DFT results

* Al5 As5 Ga1 P1 (space group P3m1): PBEsol K$_0$ 74 GPa
* Ca1 O1 Te1 Zn1 (space group P6$_3$mc): SevenNet-0+D3(BJ) (machine-learned potential) K$_0$ 58 GPa
* Cl1 Cs1 Li2 Se1 (space group I4mm): PET-OMAD-S (machine-learned potential) K$_0$ 18 GPa
* As1 Ba4 P3 Sc4 (space group I4mm): PBEsol K$_0$ 25 GPa
* HfZrZnIn (space group P4mm): PET-OMAD-S (machine-learned potential) K$_0$ 103 GPa
* S4 Ta1 Zr1 (space group Cm): rVV10 K$_0$ 47 GPa
* Sr2Ir3Au (space group R-3m): PET-OMat-S (machine-learned potential) K$_0$ 124 GPa
* Mo1 Rh3 Ru3 W1 (space group Amm2): PET-OMAD-S (machine-learned potential) K$_0$ 296 GPa
* Ge1 Te2 Zn1 (space group R3m): rev-vdW-DF2 K$_0$ 39 GPa
* Br3 Cs4 I1 (space group Cmmm): PBEsol K$_0$ 12 GPa
* HfZr2Ti6CN2 (space group Cm): PBEsol K$_0$ 146 GPa
* Au1 Cu1 Ge2 Lu2 (space group P3m1): PBEsol K$_0$ 108 GPa
* AuPbAsO4 (space group P-1): MACE-MPA-0 (machine-learned potential) (remark: doubtful: it relaxed to a cell whose proportions differ from the given one's by over 8%) K$_0$ 26 GPa
* Mg2SiGeAs4 (space group I-4): WC K$_0$ 59 GPa
* Li1 O4 P1 Zn1 (space group I$\bar{4}$): MACE-MPA-0 (machine-learned potential) K$_0$ 63 GPa
* Au1 In1 Ni2 Sn2 (space group P$\bar{4}$m2): HISS K$_0$ 113 GPa
* CsRbPb2F6 (space group Pm): r2SCAN K$_0$ 12 GPa
* MgCd3Pd6Si2 (space group R3m): PET-MAD-S 1.6 (machine-learned potential) K$_0$ 125 GPa
* Au3 In1 Ni2 (space group P$\bar{6}$m2): r2SCAN K$_0$ 144 GPa
* Mg1 Pt2 Sc2 (space group Immm): PBEsol K$_0$ 120 GPa
* HfMoN (space group P4/nmm): HSE06 K$_0$ 276 GPa
* Ru3 V1 (space group Pmm2): MACE-MPA-0 (machine-learned potential) K$_0$ 290 GPa
* Bi1 N2 Sb1 Sr6 (space group Fm$\bar{3}$m): LDA K$_0$ 54 GPa
* Al2 As1 Ga3 P4 (space group R3m): PBEsol K$_0$ 82 GPa